DFT results

Crystal  Space group  Theory  Result
strontium uranium zinc oxide Sr₂UZnO₆  Fm3̄m  HSE06  V/N 14 Å³/atom
intermetallic Mn₂Fe₅Pt  P4mm  PBEsol  lattice parameter a 2.823 Å; lattice constant c 11.71 Å; ρ_calc 10.39 g cm⁻³; average nearest-neighbor distance ⟨dNN⟩ 2.447 Å
tantalum nickel silicide TaNi₆Si  P4/mmm  PET-OMat-S (machine-learned potential)  formation enthalpy -0.4 eV per atom
ZrSn3SSe7  P3m1  r²SCAN+D3(BJ)-ATM+SOC  V/N 26 Å³/atom